We ran r²SCAN ΔSCF on r²SCAN+rVV10 geometries on a surface Ge atom (bonded to 3 Ge, and to Si of the adsorbate; 0.1 Å above the adsorbate-free surface's top heavy atom) beside the adsorbed product of the step Ge-H* + SiH2(NEt2)2 → Ge-SiH2(NEt2)* + HNEt2 on Ge(100)-(2×1):H with H–Ge–Ge–H dimers (surface coverage 0.78 nm⁻²) (remark: its lab check passed, but had no case like this; a 3p hole stands in for the 3d one; the product may have lower forms) and found that its core-level Ge 3d5/2 binding energy (from the vacuum level of the adsorbate-free surface, calibrated to one measured line) is 33.51 eV, its core-level Ge 3d5/2 binding-energy shift (relative to the substrate's own line) is -0.14 eV, its initial-state part of the Ge 3d5/2 shift (relative to the substrate's own line) is -0.22 eV and its final-state (screening) part of the Ge 3d5/2 shift (relative to the substrate's own line) is 0.08 eV.